Calculated properties

We ran DFT (PBEsol) on Sr2ZrPdO6 in Fm-3m and found that its wavenumber of the lowest-lying optical phonon at the Brillouin zone centre (negative if imaginary) is -135.4 cm-1, its direction-averaged optical dielectric constant is 6.338, its n∞ (orientational average) is 2.517 and its birefringence Δn (ne − no) is 0.000.